compound & symmetry & functional & result \\
\hline
tetragonal V2Ni4AlGa5 & I4/mmm & PET-OMat-S (machine-learned potential) & volume per atom 12.9 Å³ per atom \\
orthorhombic Ga3InAs2Sb2 & Pmm2 & PET-OMAD-S (machine-learned potential) & bulk elastic modulus 53 GPa \\